compound	space group	theory	shear modulus [GPa]	Young's modulus [GPa]
PtPdKCs3C4	Cm, monoclinic	DFT (r2SCAN)	13	36
Y2Mo3O12	R-3c	DFT (r2SCAN)	15	39